First-principles data

tetragonal HfO2 | DFT-LDA (remark: doubtful: it includes the strain energy of another functional's geometry) | relative energy E_rel (reference: P21/c structure): 40.12 meV/atom